* SrMgAl (#62): DFT-r2SCAN V/N 29 Å³ per atom
* ordered CsBr₀.₂₅Cl₀.₇₅ (#221): r2SCAN+rVV10 V/N 43 Å³ per atom
* CoFe₃(PO₄)₄ (#6): r2SCAN+U V/N 11 Å³ per atom
* Ca₂Au₄Al₅ (#69): DFT-r2SCAN V/N 20 Å³ per atom
* TiPd₆Au₅ (#65): DFT-r2SCAN V/N 16 Å³ per atom
* La₄Ag (#87): DFT-r2SCAN V/N 34 Å³ per atom
* Cs₂EuAt₄ (#139): r2SCAN+rVV10 V/N 57 Å³ per atom
* BaSc₂Pt₂ (#139): DFT-r2SCAN V/N 24 Å³ per atom